Calculated properties

According to r²SCAN, the (V_O + H) complex near the interface of an amorphous Al$_2$O$_3$ layer on ZnO(11$\bar{2}$0) (depth in a-Al$_2$O$_3$ = 0.5 Å, relative to interface 1) (remark: one site in one model; one charge is only metastable; the passivant doesn't stay bonded at the defect; its depth differs with its charge; the same calculation in HSE06 missed its lab check) has a transition level above valence band of ZnO (+3/+1) of 1.55 eV.